Formula & Space group & Case & Method & Result \\
\hline
Sc2VPO8 & P2/c & 2 + 2 superlattice & CHGNet 0.3.0 (machine-learned potential) & polycrystalline shear modulus in the Voigt-Reuss-Hill approximation 45.76 GPa; E$_{Hill}$ 124.7 GPa; VRH Poisson's ratio 0.362; longitudinal sound velocity v$_l$ (polycrystalline) 7.644 km s⁻¹; v$_t$ (polycrystal) 3.553 km s⁻¹; Debye characteristic temperature from elastic data 528.6 K \\
SrPd$_2$Al & Pmmn, no. 59 & - & MACE-MPA-0 (machine-learned potential) & polycrystalline shear modulus in the Voigt-Reuss-Hill approximation 21.91 GPa; E$_{Hill}$ 56.97 GPa; VRH Poisson's ratio 0.300; longitudinal sound velocity v$_l$ (polycrystalline) 3.584 km s⁻¹; v$_t$ (polycrystal) 1.916 km s⁻¹; Debye characteristic temperature from elastic data 224.8 K \\
CuAuNiSn2 & P3m1 & - & PET-OMat-S (machine-learned potential) & polycrystalline shear modulus in the Voigt-Reuss-Hill approximation 17.81 GPa; E$_{Hill}$ 50.34 GPa; C11 118.6 GPa; C12 101.9 GPa; C13 67.40 GPa; C33 159.8 GPa \\
LaAlSe$_2$ & Pm, no. 6 & - & PET-OMAD-S (machine-learned potential) & polycrystalline shear modulus in the Voigt-Reuss-Hill approximation 29.74 GPa; E$_{Hill}$ 75.68 GPa; maximum zone-centre vibrational frequency of the computational cell 306.1 cm⁻¹; VRH Poisson's ratio 0.272; longitudinal sound velocity v$_l$ (polycrystalline) 4.130 km s⁻¹; v$_t$ (polycrystal) 2.311 km s⁻¹ \\